First-principles data

formula	space group	theory	n-type Fermi-level pinning position below the conduction band edge [eV]	p-type dopability limit above the valence band edge [eV]	lesser of the p-type doping limit above E_V and the n-type doping limit below E_C [eV]
Cd3 Se1 Te2	Cc	the study of doping limits (r2SCAN+rVV10, against HSE06's band edges)	-0.50	-0.19	-0.50